Simulation summary

Task: estimate the G0W0@r2SCAN result for rhombohedral AlScO$_3$ (R$\bar{3}$).
Answer: computed E$_g$^dir (G0W0+SOC) 7.65 eV and computed offset of the smallest direct gap above the band gap in G0W0 with SOC 0.10 eV

Task: estimate the r2SCAN+rVV10 result for the (102) face of ottemannite Sn$_2$S$_3$ (Pnma).
Answer: surface energy σ 0.31 J m⁻²

Q: What does HSE06 give for Ga2TiO5 (Cmcm)?
A: The computed energy band gap is 4.68 eV.

Task: estimate the r2SCAN result for the (211) face of cubic Na$_3$CN$_5$ (Pm$\bar{3}$m) (remark: may be polar).
Answer: surface energy σ 0.53 J m⁻²

Task: estimate the r2SCAN result for hexagonal Cs$_2$GeO$_3$ (P6$_3$).
Answer: magnetic moment per atom 0.00 μB/atom

Q: What does r2SCAN+rVV10 give for NbPo3 (Cmcm)?
A: The enthalpy of formation is -0.20 eV/atom.

Q: What does r2SCAN give for the (100) face of orthorhombic IrTa (Pmma)?
A: The surface energy σ is 2.39 J m⁻².

Q: What does r2SCAN+U give for monoclinic VGaO$_4$ (C2/m) (remark: without LO-TO splitting)?
A: The highest optical phonon frequency at Γ is 962 cm⁻¹.

Task: estimate the r2SCAN result for rhombohedral Pd$_5$SbTe$_4$ (R$\bar{3}$m).
Answer: shear modulus G 19 GPa and Young's modulus 54 GPa

Task: estimate the r2SCAN result for HfSi2O6 (C2/c).
Answer: V/N 12.7 Å^3/atom

Q: What does HSE06 give for orthorhombic Nb$_4$Ta$_2$Ca$_3$O$_{12}$ (Pmm2)?
A: The computed smallest direct gap is 2.40 eV.

Q: What does r2SCAN+rVV10 give for monoclinic HfCu$_2$Te$_3$ (C2/m)?
A: The shear modulus G is 28 GPa and the Young's modulus is 72 GPa.

Task: estimate the r2SCAN result for tetragonal NiLa$_3$Se$_4$ (I$\bar{4}$2d).
Answer: V/N 24.5 Å^3/atom

Q: What does Meep, on r2SCAN give for trigonal Ag$_4$Li$_5$Sb$_3$ (P3m1)?
A: The WGP ER (λ = 365 nm) is 46.0 dB and the transmittance of the wire-grid polariser at a wavelength of 365 nm is 61 %.

Task: estimate the r2SCAN+U result for FeSO4 (Pnma).
Answer: computed energy band gap 3.53 eV

Q: What does Boltzmann equation in PET-MAD, on a structure that the potential relaxed and DFT didn't give for rhombohedral NiZnO$_3$ (R$\bar{3}$) (temperature: 300)?
A: The coherence (tunnelling) conductivity normalised to total κ$_L$ at 300 K (BTE, MLIP force constants) is 2.67 %, the τ$_{4ph}$⁻¹/τ$_{tot}$⁻¹ for heat-carrying phonons at T = 300 K (machine-learned potential, Boltzmann equation) is 8.8 %, the phonon mean free path at 50% cumulative lattice thermal conductivity at 300 K (BTE, machine-learning potential) is 41.0 nm, the MLIP lattice thermal conductivity in the a direction at 300 K from the phonon BTE is 11.76 W/(m K), the b-axis lattice thermal conductivity at 300 K (machine-learned interatomic potential, phonon BTE) is 11.76 W/(m K) and the c-axis κ$_{lat}$ at 300 K from Boltzmann transport with a machine-learned force field is 8.16 W/(m K).

Q: What does r2SCAN+U give for orthorhombic VCrO$_4$ (Imma)?
A: The maximum local magnetic moment is 2.37 μB, the spontaneous magnetization is 0.00 T and the E(lowest non-FM order) − E(FM) is -4 meV per magnetic atom.
Experiment gives VCrO4 (VCrO4 type, Cmcm) an ordered moment of 2.1 μB (for Cr, neutron diffraction).

Q: What does HSEsol give for Ge3SiO8 (Cmmm)?
A: The computed smallest direct gap is 4.74 eV, the computed band gap including spin-orbit coupling is 4.74 eV, the ρ$_{calc}$ is 5.95 g/cc and the E$_{hull}$ (compound itself excluded from the hull) is 36 meV per atom.

Q: What does r2SCAN give for monoclinic ReTi$_2$Zr$_6$ (C2/m)?
A: The enthalpy of formation is -0.07 eV/atom.

Q: What does r2SCAN+U with the gap of HSE06, with independent particles give for hexagonal MoO$_3$ (P6$_3$cm)?
A: The film extinction coefficient at 248 nm is 1.51 and the film refractive index at 248 nm is 3.36.

Q: What does a calculation of effective masses (r2SCAN on HSE06's structure, without spin-orbit coupling) give for HfAs2O7 (P21/c)?
A: The conduction-band density of states effective mass is 0.57 m₀, the DOS effective mass m$_d$* for holes is 7.22 m₀, the avg. m$_h$* is 10.01 m₀, the smallest vertical gap to the next band up among states near the conduction band edge is 0.25 eV, the m*$_e$ along the lightest axis is 0.54 m₀ and the heaviest principal electron mass is 0.62 m₀.

Task: estimate the AMSET without the carriers' screening of phonons (r2SCAN's bands fitted to HSE06's, with spin-orbit coupling) result for monoclinic SnAl$_2$In$_2$Te$_4$ (C2) (temperature: 600, bands: hse06, carriers: electrons, doping: 19).
Answer: ratio of POP to total scattering rate for electrons in the pristine crystal at T = 600 K 81 %, electron POP scattering rate at 600 K (undoped crystal) 73.9 per ps, electrical conductivity at an electron concentration of 10¹⁹ cm⁻³ and 600 K (AMSET) 62 S/cm and S (AMSET, n$_e$ = 10¹⁹ cm⁻³, T = 600 K) -424 μV/K

Q: What does r2SCAN, Reuss's bound at 300 K give for benitoite-type ZrBaSi$_3$O$_9$?
A: The Reuss bulk modulus K$_R$ at 300 K (r2SCAN) is 106.2 GPa.

Q: What does a learned potential, quasi-harmonic to first order, on a structure that the potential relaxed and DFT didn't give for cubic Mo$_6$Ba$_4$O$_{19}$ (I23)?
A: The thermal expansion coefficient along the c axis at 300 K from a machine-learned potential is 4.9 ppm/K.